DFT results

Task: estimate the r²SCAN result for a dilute alloy of Hf in Cu.
Answer: slope of the stacking-fault energy -1.24 mJ/m² per at.%, stacking-fault energy of the pure metal 51.1 mJ/m² and volume added per dissolved atom 10.8 Å³